We ran r²SCAN on L12 Pt3Zn in Pm-3m and found that its highest phonon energy ħω_max is 27 meV.